DFT results

optB88-vdW gives NbZrN2 in P-6m2, no. 187 ((0001) biaxial strain, ε = +0.5%) a density of states within about 0.2 eV of the Fermi energy of 0.407 states/eV per atom, a Fermi-surface average of v_F of 4.053 10⁵ m/s, an E_strain of 1.087 meV per atom and an average in-plane stress (σ_xx + σ_yy)/2 (tensile > 0) of 2.901 GPa.
DFT-PBE predicts that Mn3Al in I4/mmm (on the lattice of Mn3Ga) has a density of states within about 0.2 eV of the Fermi energy of 0.943 states/eV per atom, a Fermi-surface average of v_F of 2.612 10⁵ m/s, a spin polarization around the Fermi energy of -49.67 % and a maximum site-projected spin moment of 2.535 Bohr magnetons.
DFT-PBE gives MnCrO4 in Cmmm, no. 65 (uniaxial ε_[001] = +2.4%, ε_⊥ = 0) a density of states within about 0.2 eV of the Fermi energy of 0.287 states/eV per atom, a spin polarization around the Fermi energy of -80.07 %, a maximum site-projected spin moment of 2.532 Bohr magnetons, an E_strain of 6.994 meV per atom and a uniaxial stress σ (positive in tension) of 10.23 GPa.
DFT (LDA) predicts that Ru9Re in P-6m2, no. 187 has a density of states within about 0.2 eV of the Fermi energy of 0.781 states/eV per atom.
DFT-PBEsol gives V2CSi in R-3m, no. 166 a density of states within about 0.2 eV of the Fermi energy of 0.959 states/eV per atom and a Fermi-surface average of v_F of 2.877 10⁵ m/s.
DFT-PBEsol gives RuTaN2 in P3m1, no. 156 (at a pressure of 10 GPa) a density of states within about 0.2 eV of the Fermi energy of 0.718 states/eV per atom.
GFN1-xTB (tight binding) predicts that a two-dimensional structure of TiWS3Se has a density of states within about 0.2 eV of the Fermi energy of 0.485 states/eV per atom.
PBE+D3(BJ) predicts that NbTe2 in R3m, no. 160 (at a pressure of 8 GPa) has a density of states within about 0.2 eV of the Fermi energy of 0.875 states/eV per atom and a Fermi-surface average of v_F of 2.647 10⁵ m/s.
DFT-PBEsol predicts that cubic ScN has a density of states within about 0.2 eV of the Fermi energy of 0.029 states/eV per atom, a shear modulus (VRH average) of 169.3 GPa, a Young's modulus (Voigt–Reuss–Hill average) of 402.6 GPa, an elastic tensor component C11 of 437.5 GPa, an elastic tensor component C12 of 105.0 GPa and an elastic tensor component C44 of 171.4 GPa.
PW91 predicts that orthorhombic NiGe has a density of states within about 0.2 eV of the Fermi energy of 0.272 states/eV per atom.
AM05 predicts that PdPt3Ir2Si3 in Amm2, no. 38 has a density of states within about 0.2 eV of the Fermi energy of 0.420 states/eV per atom.
DFT-PBE predicts that CSi3 in P3m1, no. 156 has a density of states within about 0.2 eV of the Fermi energy of 0.213 states/eV per atom and a Fermi-surface average of v_F of 5.146 10⁵ m/s.
rev-vdW-DF2 predicts that Ge2Si in I4/mmm (remark: doubtful) has a density of states within about 0.2 eV of the Fermi energy of 0.442 states/eV per atom.
LDA+SOC predicts that Ru2GdGe2 in I4/mmm, no. 139 ((001) biaxial strain, ε = +1%) has a density of states within about 0.2 eV of the Fermi energy of 0.713 states/eV per atom and a maximum site-projected spin moment of 6.829 Bohr magnetons.
DFT (LDA) predicts that TaGeSi in I4mm has a density of states within about 0.2 eV of the Fermi energy of 0.287 states/eV per atom and a Fermi-surface average of v_F of 7.463 10⁵ m/s.
DFT-PBE predicts that Sn2Cu3Ag3 in Pm, no. 6 (+1% [001] uniaxial strain) has a density of states within about 0.2 eV of the Fermi energy of 0.259 states/eV per atom, an E_strain of 0.200 meV per atom and a uniaxial stress σ (positive in tension) of 0.466 GPa.
DFT (LDA) gives Cu3Au-type Ni3Mn a density of states within about 0.2 eV of the Fermi energy of 1.253 states/eV per atom, a spin polarization around the Fermi energy of 26.01 % and a maximum site-projected spin moment of 2.685 Bohr magnetons. Experiment gives it an ordered moment of 3.18 μB (for Mn, ordered alloy, average Mn moment).
DFT-PBEsol gives Pt2CoNi in I-4m2 (on the lattice of Fe2CoNi) (remark: doubtful) a density of states within about 0.2 eV of the Fermi energy of 1.404 states/eV per atom and a maximum site-projected spin moment of 1.193 Bohr magnetons.
DFT-PBEsol predicts that SnSiGe2 in R3m, no. 160 (+1.2% [0001] uniaxial strain) has a density of states within about 0.2 eV of the Fermi energy of 0.071 states/eV per atom, an E_strain of 1.487 meV per atom and a uniaxial stress σ (positive in tension) of 1.463 GPa.
PBE+D3(BJ) predicts that ScB3N4 in Pmm2, no. 25 (using the AlB3N4 cell parameters) has a density of states within about 0.2 eV of the Fermi energy of 0.169 states/eV per atom.
DFT-PBE predicts that Al2Zr5C3 in R-3m, no. 166 has a density of states within about 0.2 eV of the Fermi energy of 0.278 states/eV per atom.
TPSS predicts that Ru2CaSrO6 in Amm2, no. 38 has a density of states within about 0.2 eV of the Fermi energy of 0.601 states/eV per atom.
DFT (LDA) gives ScCu in Pm-3m (on the lattice of ScAg) a density of states within about 0.2 eV of the Fermi energy of 0.826 states/eV per atom and a Fermi-surface average of v_F of 4.170 10⁵ m/s.
DFT-PBEsol gives a sheet of TaSnSe4 (+2.4% biaxial strain in its plane) a density of states within about 0.2 eV of the Fermi energy of 0.283 states/eV per atom, an E_strain of 9.986 meV per atom and an average in-plane stress (tensile positive) of 1.669 N/m.
DFT-PBE gives NbTaTiN3 in Imm2, no. 44 a density of states within about 0.2 eV of the Fermi energy of 0.403 states/eV per atom.
DFT-PBE gives SnGaFe6 in P-6m2, no. 187 (at a pressure of 7.5 GPa) a density of states within about 0.2 eV of the Fermi energy of 0.555 states/eV per atom, a spin polarization around the Fermi energy of -27.37 % and a maximum site-projected spin moment of 2.192 Bohr magnetons.
LAK predicts that Co3Sn3Si in Cm (+2% biaxial strain in the (001) plane) has a density of states within about 0.2 eV of the Fermi energy of 0.537 states/eV per atom.
DFT-PBEsol gives PbBi5 in P-62m (at 1.5 GPa) (remark: doubtful) a density of states within about 0.2 eV of the Fermi energy of 0.547 states/eV per atom.
LDA+SOC predicts that ZrTe2 in P-3m1, no. 164 ((0001) biaxial strain, ε = -1%) has a density of states within about 0.2 eV of the Fermi energy of 0.378 states/eV per atom and a Fermi-surface average of v_F of 5.150 10⁵ m/s.
RPBE predicts that C15 Fe2Y ((111) biaxial strain, ε = -4.5%) has a density of states within about 0.2 eV of the Fermi energy of 0.964 states/eV per atom, a spin polarization around the Fermi energy of -5.52 % and a maximum site-projected spin moment of 1.870 Bohr magnetons. When unstrained Fe2Y (MgCu2 type, Fd-3m) is measured, the ordered moment is 1.77 μB (for Fe).
WC predicts that Ga2NP in P3m1 has a density of states within about 0.2 eV of the Fermi energy of 0.085 states/eV per atom.
optB88-vdW predicts that WCO in C2/m, no. 12 has a density of states within about 0.2 eV of the Fermi energy of 0.372 states/eV per atom.